Computed values

Au2CuSn (P4mm), (110) slab, 5.0 Å thick film by DFT (PBEsol) -> surface formation energy 0.71 J/m2
TiW (P21/m), (100) slab, 8.2 Å thick film by DFT (PBE) -> surface formation energy 2.46 J/m2